Simulation summary

With r²SCAN + Landauer transport, we obtain for substitutional Mg on Ru sites at the Σ3 (112)[11̄0] STGB in CsCl-structured RuAl (number of solute atoms per unit GB area = 2.29 nm⁻²) (remark: this method missed its lab check on pure metals' clean boundaries; the solute changed the boundary's structure; may not be converged) a specific resistance added to the clean boundary's of 0.527 fΩ m², a specific resistance of 1.18 fΩ m², a mean electron reflection probability of 61.8 % and a Landauer conductance per area of 0.5227 ×10¹⁵ S/m².
Calculations on the band of the rock of CH2 bonded to C and N (mixed with the rock of CH3 bonded to C; the lower in wavenumber of 2 such; 2 modes per cell) at the reacting site after the step O-H* + Hf(NEtMe)4 → O-Hf(NEtMe)3* + HNEtMe on (101)-oriented alpha-cristobalite SiO₂ with 4.9 Q3 Si-OH surface sites per nm² (computational cell 1.6 nm² in area) with r²SCAN+rVV10 (remark: not checked against measurements; the product may have lower forms) yield an infrared intensity (per cell, field normal to the surface) of 0.4 km/mol.
Calculations on the gas-phase dissociative electron attachment e⁻ + Te(iPr)2 → Te(iPr) + iPr⁻ with PBE0-D3(BJ)//ωB97X-D3(BJ) (remark: not checked against measurements; a structure keeps a stray imaginary mode) yield a thermochemical threshold energy at 0 K of 2.39 eV.
With one-shot HSE06 on r²SCAN+rVV10 orbitals and geometries, we obtain for an isolated ZnO(0001) slab of 2 cation planes built from the P6_3mc wurtzite phase (2×2 slab, F⁻ on the positive side and H⁺ on the negative side, each at a coverage of 2 per 36 Å²) (remark: not checked against measurements) a surface energy (mean of both faces, relative to the crystal and free HF at 0 K) of 0.2 J/m² and an energy relative to the bulk wurtzite (P63mc) phase and free HF at 0 K of 137.7 meV per cation.
Calculations on the reaction H2(g) + Br* → H* + HBr(g) (exchange with a surface group; the two bonds swap partners) at a surface Si atom on Br-covered Si(111) (1.15 nm² cell) with HSE06-D3(BJ)//r²SCAN+rVV10 with a CCSD(T) cluster correction (remark: not checked against measurements) yield a reaction energy (from the separated reactants to the separated products) of 0.75 eV, a reaction energy (from the separated reactants to the adsorbed products, before desorption) of 0.48 eV and a desorption energy of the gaseous product of 0.27 eV.
With LDA, we obtain for wurtzite AlN with 8.33% Zn and 8.33% Ti on the cation sublattice ((0001) film, -3% epitaxial strain, one Al₄₀Zn₄Ti₄N₄₈ SQS supercell) (remark: the same calculation in r2SCAN+rVV10 missed its lab check) an optical permittivity perpendicular to c of 5.01 and an optical permittivity along c of 5.52.
With rev-vdW-DF2, we obtain for the surface reaction cyclo[C(CHCH₃)CHCHCHCH](ads) → cyclo[C(CHCH₂)CHCHCHCH](ads) + H(ads) on Ru(0001) a C-H distance in the transition state (breaking bond) of 1.38 Å, a magnitude of the transition state's imaginary frequency (rigid slab) of 489 cm-1, a net Bader charge on the adsorbate in the transition state of -0.46 e and a zero-point correction to the forward barrier of -0.13 eV.
With rev-vdW-DF2, we obtain for WO₂Cl₂ (space group Pmc2₁, #26) (remark: has imaginary modes) a highest phonon frequency, without LO-TO splitting of 1052 cm-1, a zero-point energy of 0.055 eV/atom and a vibrational entropy at 298 K per mole of formula units of 136.8 J/(mol K).
With r²SCAN on r²SCAN+rVV10 geometries, we obtain for a Cl atom (bonded to Cl; accepting an H bond from O) of intact adsorbed Cl2 on hydroxylated monoclinic HfO2(-111), with 2.3 terminal OH and 2.3 bridging OH per nm² (coverage 0.76 per nm²) (remark: less sure, as electrons probably drifted into a level that the hole pulls down) a Bader charge of Cl (with the core hole, counting its charge) of 0.28 e and an adsorbate's gain of Bader electrons with the core hole (which overstates the charge transfer) of 0.43.
With RPBE at r²SCAN's lattice, we obtain for the oxygen–silicon complex (Oᵢ–Si_{Zr}) in baddeleyite (ZrO₂) (charge 0, at a 3-fold site of O, C1 symmetry, local vibrational mode: the highest of 2, mainly a stretch of O-O) (remark: its lab check passed, but had no case like this; the structure may be metastable in r2SCAN) a harmonic wavenumber of 919 cm-1.
Calculations on ordered Mg₀.₅Cd₀.₅Ag (space group Fm3̄m, #225) (r2SCAN-relaxed structure) with r²SCAN+SOC + Boltzmann transport with a constant relaxation time (remark: the same calculation in r2SCAN missed its lab check on Hall coefficients for a constant mean free path) yield an ordinary weak-field Hall coefficient at 295 K (negative if electron-like) of 0.191 ×10⁻¹⁰ m³/C.
Calculations on the reaction CH3OH* → CH3O* + H* on Si-terminated hexagonal MoSi2(10-11) with rev-vdW-DF2 (remark: this method missed its lab check) yield an activation barrier from the adsorbed reactant of 0.37 eV and an energy of the transition state relative to the gas-phase reactant of -0.26 eV.
With r²SCAN+rVV10, we obtain for single Ta adatom on a free-standing pristine GaSe monolayer (adsorption configuration, supercell of 64 atoms excluding the adatom) a highest filled level relative to the vacuum (on the atom's side) of -4.01 eV and a lowest empty level relative to the vacuum (on the atom's side) of -3.56 eV.
With ωB97M-V//ωB97X-D3(BJ), we obtain for gaseous AlBr3(NCMe) (name: (acetonitrile)tribromoaluminium) a C 2p share of the extra electron's orbital in the relaxed anion of 39 %, a N 2p share of the extra electron's orbital in the relaxed anion of 35 %, a C 2s share of the extra electron's orbital in the relaxed anion of 11 %, a H 1s share of the extra electron's orbital in the relaxed anion of 5 %, a share of the extra electron's orbital in the relaxed anion that lies outside the free atoms' occupied shells of 7 % and a root-mean-square radius of the extra electron's orbital in the relaxed anion of 1.7 Å.
Calculations on the (0001) ESF in Hf (space group P6₃/mmc, #194) with LDA on r²SCAN geometries (remark: not checked against measurements) yield a fault energy of 455 mJ/m².
Calculations on the CH₃CH₂OH···Si(OCH₃)(OSiH₃)₃ reactant complex on the gas-phase pathway to Si(OH)(OSiH₃)₃ + CH₃CH₂OCH₃ (singlet; second reactant: a molecular model of a methoxy group; surface modeled: silica) with ωB97X-D3(BJ) yield an entropy at 298 K and 1 bar relative to the separated reactants of -187.3 J/(mol K) and a total Hirshfeld charge on the first reactant's atoms of 0.11 e.